| crystal | space group | case | theory | remark | result | observed |
|---|---|---|---|---|---|---|
| orthorhombic Sr3Ir2O7 | #68 | H_i⁰, 48-atom simulation cell, with respect to the elemental phases | DFT-PBEsol | - | defect formation enthalpy ΔHf 0.16 eV | - |
| rhombohedral cadmium chloride | #166 | two-dimensional structure, number of layers: 4 | PBEsol+D3 | - | ionization potential (IP) 8.05 eV | - |
| orthorhombic Sn3Se2Te(100) surface | #71 | 8.7 Å thick layer | TPSS | doubtful: it includes the strain energy of another functional's geometry | surface energy γ 0.18 J/m² | - |
| trigonal Mg2ZnO3(10-10) surface | #164 | 10.4 Å thick layer | CHGNet 0.3.0 (machine-learned potential) | - | surface energy γ 2.04 J/m² | - |
| trigonal calcium nitride chloride(11-20) surface | #164 | 7.2 Å thick layer | DFT-PBE | - | mean distance to the closest neighbouring atom 2.388 angstrom; z_max − z_min of the slab's atomic positions 5.675 angstrom; shortest interatomic distance d_min 2.190 angstrom | - |
| trigonal ordered Mg0.5Cd0.5 | #156 | In_Cd (site 2 of 3), +1.5% equibiaxial strain parallel to (0001), In doping level 16.7% | DFT-PBEsol | - | density of states within about 0.4 eV of the Fermi energy 0.392 states/eV per atom | - |
| wurtzite indium antimonide(11-20) surface | #186 | 9.4 Å thick layer | DFT-PBE | - | conduction band minimum below the vacuum level 3.84 eV | InSb (zincblende, F-43m): electron affinity = 4.59 eV (298 K) |
| trigonal Ga3Al3AsP2Sb3 | #157 | - | PBE+D3(BJ) | - | Vickers hardness (empirical model) 5.555 GPa; longitudinal sound velocity vl (polycrystalline) 5.063 km s⁻¹; polycrystalline shear wave velocity 2.889 km s⁻¹; Debye temperature from elastic constants 327.5 K | - |